Simulation summary

crystal, system, theory, remark, result
"otherwise H-covered Si(001)-2×1, with its top two layers of Ge", "reaction Cl* + H* → HCl(g) (recombinative desorption) at the two atoms of one dimer (Ge-Cl and Ge-H), A = 2.36 nm² per surface cell", r2SCAN+rVV10, not checked against measurements, "E_rxn to fully separated products 2.13 eV; ΔE(ads. products), pre-desorption reaction energy 1.81 eV; E_des of the gaseous product 0.32 eV"
bare Mo(110) slab, "bis(tert-butylimido)bis(dimethylamido)molybdenum adsorbed on a full inhibitor layer of acetylacetone (enol) (bound by Hacac → C5H7O2* + ½ H2; 3.3 per nm²), less one molecule per cell,, 1.54 nm² supercell, gas pressure 10 Pa", transition-state theory on r2SCAN+rVV10, not checked against measurements; with estimated vibrations, "log10 θ_mol,eq (fractional, non-reactive) at 250 °C -7.4"
"sodium- and gallium-codoped wurtzite ZnO, with 25% and 25% of cation sites occupied, respectively", "relaxed lattice parameters and positions (zero stress), one Zn24Na12Ga12O48 SQS, no configurational averaging", r2SCAN+rVV10, -, average QTAIM atomic charge of Zn 1.28 e; average QTAIM atomic charge of Na 0.86 e; average QTAIM atomic charge of Ga 1.89 e; average QTAIM atomic charge of O -1.33 e
amorphous In-Zn-O with In:Zn = 5:1, "Zn atom (bonded to 4 O at 1.88 to 2.38 Å), defect-free quenched configuration #1", r²SCAN, such values missed their lab check; a learned potential made the glass, zinc-67 quadrupolar coupling C_Q 40.4 MHz; quadrupole asymmetry parameter η 0.57